Simulation summary

Mo2CaO4 in Pmmn, T = 300 K
functional: r²SCAN+U
median velocity of phonons carrying heat along the best-conducting direction: 2.8 km s⁻¹
median heat-carrier lifetime in the most thermally conductive direction: 12 ps

RhCoSr3O6 in C2/c
functional: r²SCAN+U and HSE06
wavenumber of the most intense infrared band: 520 cm^-1
IR intensity of the most intense mode: 1063 km/mol
total IR intensity: 7037 km/mol
maximum polar LO phonon wavenumber: 657 cm^-1

wurtzite-stannite CdCu2GeS4 in Pmn21
functional: HSE06 with spin–orbit coupling
thermopower of the undoped material at 900 K assuming DOS-proportional scattering: -931 μV K⁻¹

NiMgP2O7 in C2
functional: PBEsol+U
stiffness coefficient c46: 1.4 GPa

TeSe4 in Cc
functional: r2SCAN
refractive index with the optical electric field at polar angle 62° from the z-axis and azimuthal angle 0° from the x-axis: 2.754
n_b: 3.199
refractive index for light polarized along the c axis: 3.841

R-MnO2, T = 600 K
functional: r²SCAN+U
median phonon group velocity (heat-carrying modes, minimum-κ direction): 2.8 km s⁻¹
median phonon scattering time for heat-carrying modes in the direction of poorest heat conduction: 12 ps

LiAg3Ru2O6 in C2/m, at 300 K
functional: r2SCAN
κ_L along a: 6.1 W/mK
κ_lat (b axis): 6.2 W/mK
lattice thermal conductivity κ_l in the c direction: 14 W/mK

InMnCu2S4 in I-42m, T = 300 K
functional: r2SCAN
heat-carrier mean free path (median): 170 nm
median v_g (heat carriers): 2.3 km s⁻¹
median lifetime of heat-carrying phonons: 66 ps